First-principles data

compound	symmetry	system	method	remark	result
PtAl	P213	free-standing 0.87 nm diameter [100] nanowire, 20 atoms per repeat, as Al10Pt10, 300 K, current along the wire	PBEsol on rescaled r2SCAN geometries	not checked against measurements; very sensitive to the Fermi level	ballistic conductance for a Fermi level shift of -0.2 eV 2.81 G₀; ballistic conductance for a Fermi level shift of -0.1 eV 3.56 G₀; ballistic conductance for a Fermi level shift of +0.1 eV 2.95 G₀; ballistic conductance for a Fermi level shift of +0.2 eV 2.45 G₀
ionizing collision of an electron with a free BH2I molecule producing BH2 + I⁺ + 2e	-	-	PBE0-D3(BJ)//ωB97X-D3(BJ)	not checked against measurements	0 K thermochemical threshold energy 14.08 eV
wurtzite Al0.67Sc0.33N with Mg on 4.17% of the cation sites and O on 4.17% of the anion sites	-	unstressed, disorder represented by a single Al30Sc16Mg2N46O2 quasirandom cell	r2SCAN+rVV10	-	vL along c at constant D 8.65 km/s
H_i in low-density a-InGaZnO4 (ρ = 5.24 g/cm³)	-	site-averaged (4 sites), 1 Ga around each site	DFT-HSE06	a learned potential made the glass; probably too shallow; leaves out levels buried in the valence band	occupied H single-particle level referenced to the conduction band edge, charge -1 -2.25 eV
unsaturated bond on a Si atom bonded to three other Si atoms, close to the interface of SiO2 on Si(001)	-	0.7 Å into the Si from interface 2, total charge 0, reaction: Si• + H2 → Si-H + H	LC-ωPBE	one path at one site in one model; the released atom ends up bonded, not free; an end point may not be fully relaxed; the path dips below its end; the same calculation in HSE06 missed its lab check	reaction energy ΔEr (EFS − EIS) 0.15 eV
isolated Cu adatom on W(110) with 25% Al in the top layer	-	-	transition-state theory on PBEsol with r2SCAN+rVV10's prefactor	not checked against measurements; the added element's arrangement is assumed	site-to-site jump frequency per path along the easiest direction at 25 °C 1500 s⁻¹; site-to-site jump frequency per path along the easiest direction at 100 °C 96000 s⁻¹; site-to-site jump frequency per path along the easiest direction at 250 °C 1.1e+07 s⁻¹; site-to-site jump frequency per path along the easiest direction at 400 °C 1.5e+08 s⁻¹
ferroelectric Pca2_1 Hf0.5Zr0.5O2(111) film sandwiched between Ru(0001) electrodes under short-circuit conditions	-	6 cation planes thick, ordered alloy, at -1% biaxial strain, hcp Ru strained to fit the film, abrupt single-domain model, polarization counted from cubic fluorite, planes counted from the interface that the polarization points away from	r2SCAN+rVV10	not checked against measurements	out-of-plane polar off-centering of cations relative to anions in cation plane 1 0.17 Å; out-of-plane polar off-centering of cations relative to anions in cation plane 2 0.19 Å; out-of-plane polar off-centering of cations relative to anions in cation plane 3 0.19 Å; out-of-plane polar off-centering of cations relative to anions in cation plane 4 0.19 Å; out-of-plane polar off-centering of cations relative to anions in cation plane 5 0.19 Å; out-of-plane polar off-centering of cations relative to anions in cation plane 6 0.24 Å
CH3CH2CH3 on the (211) surface of iridium	-	-	detailed balance with unit sticking on optB88-vdW//rev-vdW-DF2	the same calculation in rev-vdW-DF2 missed its lab check on binding energies	base-10 logarithm of the desorption rate constant in s⁻¹ at 200 °C 9.4; base-10 logarithm of the desorption rate constant in s⁻¹ at 300 °C 10.4; base-10 logarithm of the desorption rate constant in s⁻¹ at 400 °C 11.1
decomposition of surface-bound CH3CHC to surface-bound CH2CHC and hydrogen adatom on Ru(10-11)	-	-	optB88-vdW//rev-vdW-DF2	not checked against measurements	energy of reaction with all species adsorbed separately -0.29 eV
gas-phase dissociative electron attachment e⁻ + GeCl(OEt) → GeCl + OEt⁻	-	-	PBE0-D3(BJ)//ωB97X-D3(BJ)	not checked against measurements	0 K thermochemical threshold energy 2.27 eV
Si(100) 2×1 with both atoms of every dimer bearing one H	-	etch step (*Si)2(*SiH)SiH + F2(g) → (*Si)2SiHF + *SiHF (F2 breaking the Si-Si dimer bond), 1.18 nm² supercell	RPBE//r2SCAN+rVV10	not checked against measurements	energy change from the separated reactants to the product -6.94 eV; reaction energy from the separated reactants to the product, at the best site found -6.98 eV
methylated amorphous SiO2 with 2.8 × 10¹⁴ Si-CH3/cm² and 1.4 × 10¹⁴ OH/cm² (SiOCH model)	-	reaction OH* + phenol → OPh* + H2O, 1.45 nm² periodic slab, gas held at 10 Pa	transition-state theory on rev-vdW-DF2//r2SCAN+rVV10	this method missed its lab check on sticking probabilities; one patch of a glass that a learned potential made; the slab may have a lower form; with estimated vibrations	Arrhenius activation energy of the reaction from the adsorbed state at 250 °C 1.39 eV; common logarithm of the forward reaction rate coefficient (per second, from the adsorbed state) at 250 °C -1.6; log10(k_−1/s⁻¹) for the reverse step at 250 °C 1.9; log10 of the reactive sticking coefficient at 250 °C -12.5